Calculated properties

## θ-Al2O3 in C2/m, Si on Al's site next to interstitial H, charge +1, spin 1/2, on the Al site with 4 O at a mean 1.77 Å, about C1 symmetry, nucleus: O with 1 H at 1.41 Å and 3 Al at 1.80 to 1.94 Å, 1.41 Å from the atom with the most spin
r2SCAN on HSE06 geometries results
remark: this charge is never the stable one; the sign means little, as η is near 1
¹⁷O quadrupole coupling constant: 0.96 MHz